First-principles data

When In4AlAs2Sb3 (Cm) is calculated with MACE-MPA-0+D3(BJ) (machine-learned potential), the bulk modulus K is 50 GPa.
When Zr4AgSnC2 (P-6m2) is calculated with MACE-MPA-0 (machine-learned potential), the bulk modulus K is 133 GPa.
When NbPt3 (Pm-3m) is calculated with optPBE-vdW, the bulk modulus K is 240 GPa.
We ran DFT (PBEsol) on ScY₂Ga₂N₅ (R3m) and found that its bulk modulus K is 136 GPa.
We ran DFT-LDA on VWMoRu (F4̄3m) and found that its bulk modulus K is 302 GPa.
We ran PET-OMat-S (machine-learned potential) on BeCN₂ (I4̄m2) and found that its bulk modulus K is 118 GPa.
We ran DFT (PBEsol) on Mg₆AuAg (I4/mmm) and found that its bulk modulus K is 50 GPa.
When Lu3AgGa2 (P4/mmm) is calculated with DFT (PBEsol), the bulk modulus K is 78 GPa.
We ran DFT (PBEsol) on La₂Pt₂Al (Immm) and found that its bulk modulus K is 105 GPa.
When La₂LuScO₆ (P6̄m2) is calculated with DFT (PBEsol), the bulk modulus K is 113 GPa.
When LaRh₂Cu₄ (I4/mmm) is calculated with MACE-MPA-0 (machine-learned potential), the bulk modulus K is 116 GPa.
When MgIn2GeO6 (R3) is calculated with DFT (PBEsol), the bulk modulus K is 155 GPa.
We ran PET-OMat-S (machine-learned potential) on Mg₂NiAu (Fm3̄m) and found that its bulk modulus K is 86 GPa.
When Sc₂InYN₄ (R3̄m) is calculated with DFT (PBEsol), the bulk modulus K is 191 GPa.
When W₂TiCuAl₈ (P312) is calculated with EAM (force field) (remark: doubtful: it relaxed to a cell whose proportions differ from the given one's by over 8%), the bulk modulus K is 83 GPa.
We ran DFT (PBEsol) on CsKScBiTe₄ (P2/m) and found that its bulk modulus K is 30 GPa.